First-principles data

We ran HSE06 on an O dangling bond (backed by one Si) near the interface of SiO2 on the polar faces of 4H-SiC (3.3 Å into the amorphous SiO2 from interface 1, the Si face, (0001), of 4H-SiC against SiO2, total charge +1, reaction: among the atoms of O-H + H on an anion, a step that breaks Si-C, O-H and O-H and forms C-H and O-H) (remark: one path at one site in one model; an end point may not be fully relaxed; this method missed its lab check) and found that its energy of the initial state relative to the neutral dangling bond alone, H2 in the gas phase and a hole at the valence-band edge of 4H-SiC is -4.48 eV and its reaction energy of the final state relative to neutral DB plus H2(g) plus a hole at E_VBM of 4H-SiC is -5.42 eV.